Computed values

| formula | space group | system | theory | result |
|---|---|---|---|---|
| Pd2CuSn4 | R-3m, No. 166 | +1.8% shear deformation between [0001] and [1-100] | PBEsol | DOS within ~0.2 eV of EF 0.367 states/eV per atom; elastic strain energy 0.809 meV atom⁻¹; σ_shear 0.707 GPa |
| Ag4Al | Cmmm, No. 65 | - | HSE06 | DOS within ~0.2 eV of EF 0.259 states/eV per atom |
| Mo2Ru4AgAl | R-3m, No. 166 | - | WC | DOS within ~0.2 eV of EF 0.354 states/eV per atom |
| Ta2Nb7 | C2/m, No. 12 | +1% (100) biaxial strain | optB88-vdW | DOS within ~0.2 eV of EF 1.487 states/eV per atom |
| Ru2Si | I4/mmm, No. 139 | in the Pt2Si lattice | r2SCAN+rVV10 | DOS within ~0.2 eV of EF 1.173 states/eV per atom; ⟨vF⟩ 4.726 10⁵ m/s |
| Zr3SSe3Te2 | P3m1, No. 156 | - | LDA | DOS within ~0.2 eV of EF 0.272 states/eV per atom |
| infinite-layer SrCuO2 | P4/mmm | +2.25% uniaxial strain along [100], other dimensions held | WC | DOS within ~0.2 eV of EF 0.184 states/eV per atom; ⟨vF⟩ 6.651 10⁵ m/s |
| YLaSi2 | Pmc21, No. 26 | in the CaLaSi2 lattice | PBEsol | DOS within ~0.2 eV of EF 0.680 states/eV per atom |
| ZrTiSi2 | P21/m | - | HSE06 | DOS within ~0.2 eV of EF 0.198 states/eV per atom |
| Ba2Sb | I4/mmm, No. 139 | - | PBEsol | DOS within ~0.2 eV of EF 0.725 states/eV per atom |
| TiIrCo2 | P4/mmm, No. 123 | in the TiIrPt2 lattice | LDA | DOS within ~0.2 eV of EF 1.504 states/eV per atom; ⟨vF⟩ 2.234 10⁵ m/s; spin polarization near the Fermi level -49.10 %; largest on-site spin moment 1.187 μ_B |
| Zr5V | C2/m | - | HISS | DOS within ~0.2 eV of EF 0.907 states/eV per atom |
| Ta8Au | I4/mmm, No. 139 | - | LDA (VWN) | DOS within ~0.2 eV of EF 0.809 states/eV per atom |
| PdZn2 | P-3m1, No. 164 | - | revTPSS | DOS within ~0.2 eV of EF 0.343 states/eV per atom; ⟨vF⟩ 8.602 10⁵ m/s |
| RhPdZnAl | P4mm, No. 99 | - | r2SCAN | DOS within ~0.2 eV of EF 0.291 states/eV per atom; ⟨vF⟩ 6.249 10⁵ m/s |
| Zr2CoNi | P21/m, No. 11 | +1% (001) biaxial strain | HSE06 | DOS within ~0.2 eV of EF 0.615 states/eV per atom; elastic strain energy 1.582 meV atom⁻¹; average in-plane stress (σxx + σyy)/2 (tensile > 0) 1.737 GPa |